Simulation summary

1. Ge2BiIn3Te8 (space group Pm): PBEsol average DOS within approximately ±0.4 eV of the Fermi level 0.540 states/eV per atom